Simulation summary

With PBEsol+DMFT, we obtain for TiW₂Se₄Te₂ (P3m1, no. 156) a theoretical VBM–CBM gap of 0.00 eV.
Calculations on TaCu5 (Cmmm) (on the lattice of TaRh5) with r2SCAN yield a theoretical VBM–CBM gap of 0.00 eV.
With r²SCAN+D3(BJ), we obtain for C₁₀H₆O₂ (P1̄, no. 2) (at a pressure of 0.5 GPa) a theoretical VBM–CBM gap of 2.95 eV.
Calculations on Sc₃Ni₂Al (P4/mmm, no. 123) with LAK yield a theoretical VBM–CBM gap of 0.00 eV.
With PBEsol+DMFT, we obtain for C₆H₂₃N₃NiO₇Se (P1̄, no. 2) (fixed C₆H₂₃N₃NiO₇S cell) a theoretical VBM–CBM gap of 2.83 eV.
With optB86b-vdW, we obtain for AsTe₂ (R3̄m, no. 166) a theoretical VBM–CBM gap of 0.00 eV.
With HSEsol, we obtain for Ga3BP4 (Amm2) a theoretical VBM–CBM gap of 1.49 eV.
Calculations on NaLaZr₂O₆ (R3, no. 146) (uniaxial strain ε = -0.75% along [11̄00]) with HSE06 yield a theoretical VBM–CBM gap of 5.54 eV.